{"formula": "an O vacancy near the interface of amorphous SiO2 on amorphous InGaZnO4 (model 2)", "case": "1.8 Å into the amorphous SiO2 from interface 1, total charge 0, reaction: Si-Si + HF → Si-F + H-Si", "xc": "HISS + transition-state theory with a kT/h prefactor", "remark": "one path at one site in one model; may include a change elsewhere in the stack; the reactants have a lower arrangement; not checked against measurements", "log10(k_forward [s⁻¹]), ZPE included, at 125 °C": 0.0, "log10(k_forward [s⁻¹]), ZPE included, at 400 °C": 5.5}
{"formula": "a Si dangling bond (backed by two Si and one O) near the interface of SiO2 on Si(001) (model 3)", "case": "0.7 Å into the Si from interface 2, total charge 0, reaction: Si-H → H in one of that atom's back bonds", "xc": "HSE06 + transition-state theory with a kT/h prefactor", "remark": "one path at one site in one model; this method missed its lab check", "log10(k_forward [s⁻¹]), ZPE included, at 125 °C": -11.3, "log10(k_forward [s⁻¹]), ZPE included, at 400 °C": -1.2}
{"formula": "an O vacancy near the interface of amorphous HfO2 on amorphous InGa3Zn2O8", "case": "0.2 Å into the amorphous HfO2 from interface 1, total charge +1, reaction: H in the O vacancy → the vacancy + H on a nearby anion", "xc": "HSE06 + transition-state theory with a kT/h prefactor", "remark": "one path at one site in one model; not checked against measurements", "log10(k_forward [s⁻¹]), ZPE included, at 125 °C": 0.7, "log10(k_forward [s⁻¹]), ZPE included, at 400 °C": 5.9, "log10 of the ZPE-corrected reverse rate constant in s⁻¹ at 125 °C": 6.8, "log10 of the ZPE-corrected reverse rate constant in s⁻¹ at 400 °C": 9.5}
{"formula": "three-coordinated Si defect (2 × Si, 1 × O neighbors) near the interface of Si(001) with a SiO2/HfO2 stack, SiO2 next to the Si", "case": "0.6 Å into the Si from interface 1, the upper (001) face of Si against SiO2, total charge 0, reaction: Si• + H2 → Si-H + H", "xc": "HISS + transition-state theory with a kT/h prefactor", "remark": "one path at one site in one model; the released atom ends up bonded, not free; the same calculation in HSE06 missed its lab check", "log10(k_forward [s⁻¹]), ZPE included, at 125 °C": -2.7, "log10(k_forward [s⁻¹]), ZPE included, at 400 °C": 3.9, "log10 of the ZPE-corrected reverse rate constant in s⁻¹ at 125 °C": 3.9, "log10 of the ZPE-corrected reverse rate constant in s⁻¹ at 400 °C": 7.8}
{"formula": "near-interface Si dangling bond with two C and one N back-bonds at nitrided SiO2 on 4H-SiC(11-20)", "case": "0.6 Å into the 4H-SiC from interface 1, total charge +1, reaction: Si-H + H on an anion → bare Si + H2", "xc": "HSE06 + transition-state theory with a kT/h prefactor", "remark": "one path at one site in one model; this method missed its lab check", "log10(k_forward [s⁻¹]), ZPE included, at 125 °C": -11.7, "log10(k_forward [s⁻¹]), ZPE included, at 400 °C": -1.4, "log10 of the ZPE-corrected reverse rate constant in s⁻¹ at 125 °C": 7.9, "log10 of the ZPE-corrected reverse rate constant in s⁻¹ at 400 °C": 10.2}
{"formula": "Si DB (SiO2≡Si•) near the SiO2/strained Si0.75Ge0.25(110) interface (Si0.75Ge0.25 lattice-matched to Si)", "case": "1.4 Å into the amorphous SiO2 from interface 1, total charge -1, reaction: Si-H + H in a bond of the channel → bare Si + H2", "xc": "r²SCAN + transition-state theory with a kT/h prefactor", "remark": "one path at one site in one model; the bonds that change differ from those named; the same calculation in HSE06 missed its lab check", "log10(k_forward [s⁻¹]), ZPE included, at 125 °C": -11.5, "log10(k_forward [s⁻¹]), ZPE included, at 400 °C": -1.3}
{"formula": "a Ga dangling bond (backed by three N) near the interface of Si3N4 on the polar faces of GaN", "case": "0.6 Å into the GaN from interface 1, the Ga face, (0001), of GaN against Si3N4, total charge 0, reaction: Ga-H → bare Ga + H on a nearby anion", "xc": "RPBE + transition-state theory with a kT/h prefactor", "remark": "one path at one site in one model; a route with other bond changes is lower; not checked against measurements", "log10(k_forward [s⁻¹]), ZPE included, at 125 °C": -15.8, "log10(k_forward [s⁻¹]), ZPE included, at 400 °C": -3.8, "log10 of the ZPE-corrected reverse rate constant in s⁻¹ at 125 °C": -0.9, "log10 of the ZPE-corrected reverse rate constant in s⁻¹ at 400 °C": 5.0}
{"formula": "O vacancy near the interface between amorphous Al2O3 and bixbyite In2O3(001), Al2O3 on top", "case": "4.8 Å into the bixbyite In2O3 from interface 2, total charge 0, reaction: the O vacancy + H2 → 2 H on its cations", "xc": "r²SCAN + transition-state theory with a kT/h prefactor", "remark": "one path at one site in one model; not checked against measurements", "log10(k_forward [s⁻¹]), ZPE included, at 125 °C": 6.8, "log10(k_forward [s⁻¹]), ZPE included, at 400 °C": 9.5, "log10 of the ZPE-corrected reverse rate constant in s⁻¹ at 125 °C": -4.1, "log10 of the ZPE-corrected reverse rate constant in s⁻¹ at 400 °C": 3.1}
{"formula": "Ga dangling bond with two As and one O back-bond near the Al2O3/Ga-terminated GaAs(001) interface", "case": "0.8 Å into the GaAs from interface 1, the upper cation-terminated (001) face of GaAs against Al2O3, total charge 0, reaction: Ga• + H2 → Ga-H + H", "xc": "HISS + transition-state theory with a kT/h prefactor", "remark": "one path at one site in one model; the released atom ends up bonded, not free; not checked against measurements", "log10(k_forward [s⁻¹]), ZPE included, at 125 °C": 4.6, "log10(k_forward [s⁻¹]), ZPE included, at 400 °C": 8.2, "log10 of the ZPE-corrected reverse rate constant in s⁻¹ at 125 °C": 0.6, "log10 of the ZPE-corrected reverse rate constant in s⁻¹ at 400 °C": 5.9}
{"formula": "normal Si-Si bond near the interface between Si(001) and Si4O5N2", "case": "0.1 Å into the amorphous Si4O5N2 from interface 2, total charge 0, reaction: Si-Si + H2 → Si-H + H-Si", "xc": "HISS + transition-state theory with a kT/h prefactor", "remark": "one path at one site in one model; more than one step, with one saddle converged; not checked against measurements", "log10(k_forward [s⁻¹]), ZPE included, at 125 °C": -15.9, "log10(k_forward [s⁻¹]), ZPE included, at 400 °C": -3.9, "log10 of the ZPE-corrected reverse rate constant in s⁻¹ at 125 °C": -0.7, "log10 of the ZPE-corrected reverse rate constant in s⁻¹ at 400 °C": 5.1}
{"formula": "regular Al-O bond near the interface of Al2O3 on GaN(0001)", "case": "1.6 Å into the amorphous Al2O3 from interface 1, the Ga face, (0001), of GaN against Al2O3, total charge 0, reaction: Al-O + H2O → Al-OH + H-O", "xc": "RPBE + transition-state theory with a kT/h prefactor", "remark": "one path at one site in one model; the bonds that change differ from those named; a higher saddle may be missing; more than one step, with one saddle converged; not checked against measurements", "log10(k_forward [s⁻¹]), ZPE included, at 125 °C": -2.1, "log10(k_forward [s⁻¹]), ZPE included, at 400 °C": 4.3, "log10 of the ZPE-corrected reverse rate constant in s⁻¹ at 125 °C": 5.1, "log10 of the ZPE-corrected reverse rate constant in s⁻¹ at 400 °C": 8.5}
{"formula": "As dangling bond with three Ga back bonds close to the interface of HfO2 on (110) GaAs", "case": "1.2 Å into the GaAs from interface 2, the lower (110) face of GaAs against HfO2, total charge +1, reaction: As-H + H in a bond of the channel → bare As + H2", "xc": "r²SCAN + transition-state theory with a kT/h prefactor", "remark": "one path at one site in one model; the bonds that change differ from those named; the H2 is bound to the site; a lower spin state wasn't relaxed; not checked against measurements", "log10(k_forward [s⁻¹]), ZPE included, at 125 °C": -7.6, "log10(k_forward [s⁻¹]), ZPE included, at 400 °C": 1.0}